DFT results

A (010) slab of Rb2TiF5 (space group Immm, #71) (12.6 Å thick layer) was studied in r²SCAN+D3(BJ) (remark: doubtful: it includes the strain energy of another functional's geometry), where its surface energy equals 0.57 J m-2. A (001) slab of Pt3Si (space group Pnma, #62) (13.8 Å thick layer) was studied in PET-OMAD-S (machine-learned potential), where its surface energy equals 1.92 J m-2. Within DFT-r2SCAN, the (100) surface of MoSn5 (space group I4/mcm) (10.7 Å film) is found to have a surface energy of 0.74 J m-2. Within MS-PBEl, a (0001) slab of hcp Ba (7.1 Å thick layer) is found to have a surface energy of 0.28 J m-2.